Computed values

r2SCAN meta-GGA gives the Mg3RhPt2(10-10) surface (P-3m1) (11.4 Å thin film) an electron work function of 4.07 eV.
TM predicts that a (11-20) film of MgScIr2Ga2 (about 9 Å thick) has an electron work function of 4.40 eV.
r2SCAN meta-GGA gives a neutral hafnium monovacancy (V(Hf)) (13-fold site) in Hf6PdIn2 (P-62m) (27-atom supercell, elemental reference states) an E_form of 2.32 eV.
DFT-LDA gives MgGa2Se2Te2 (P1) an average electron effective mass of 0.15 m0.
revTPSS gives ordered Zn0.5Cd0.5Se (Pmn2_1) (remark: doubtful: it includes the strain energy of another functional's geometry) an E_mix (ref. ZnSe and CdSe, both P42/mnm) of 19.40 meV/atom.
HSE12s gives the (001) surface of Ru2Si (C2/m) (21.7 Å film) (remark: doubtful: it includes the strain energy of another functional's geometry) a surface energy per unit area of 2.44 J/m^2.
DFT (PBEsol) gives a neutral nitrogen monovacancy (v(N)) (site 3 of 3) in Nb4VC2N3 (Amm2) (50-atom supercell, elemental reference states) an E_form of 3.23 eV.
MVS predicts that the Ag2In2Sn(101) surface (P4/mbm) (6.1 Å thin film) has an electron work function of 4.04 eV.
vdW-DF2 gives ordered Al0.5Ga0.5SiO3 (P31m) (remark: doubtful: it includes the strain energy of another functional's geometry) an E_mix (ref. GaSiO3 and AlSiO3, both P-31m) of -25.94 meV/atom.
PBEsol+DMFT gives Nb substituting for Zr (site 3 of 6) in Zr6O11 (Pmm2) (8.33% Nb) a maximum dynamically screened moment of a d shell in the paramagnetic state of 0.903 μB and a maximum instantaneous local moment of a d shell of 1.494 μB.
DFT (PBEsol) predicts that the ordered Ba0.5Sr0.5ZnSi0.5Sn0.5(11-20) surface (P3m1) (8.9 Å thin film) has an E_vac − E_VBM of 3.38 eV.
MACE-MPA-0 (machine-learned potential) gives Pt3Sn4 (R-3m) a bulk modulus of 102 GPa.
SevenNet-l3i5 (machine-learned potential) gives the RhNiCu2(010) surface (C2/m) (3.8 Å thin film) a surface energy per unit area of 1.87 J/m^2.
r2SCAN+D3(BJ)-ATM gives a tellurium dopant on an aluminum site (Te(Al)) in chalcopyrite copper aluminum selenide (on 1 of 8 sublattice sites) (remark: doubtful) a M_tot per cell of 0.333 μB and a largest atomic spin magnetic moment of 0.077 μB.
r2SCAN meta-GGA gives the (110) surface of inverse Heusler Mn2CoGe (F-43m) (4.0 Å film) (remark: doubtful: the run may have ended in a false, metastable or unconverged electronic or spin state) a spin polarization near EF of -22.03 %.
HSE06+D3(BJ) gives a bismuth dopant on a hafnium site (Bi(Hf)) (site 1 of 2) in Hf4TaSe10 (P-3m1) (6.25% Bi doping) a N(E) within ~0.4 eV of EF of 0.147 states/eV per atom.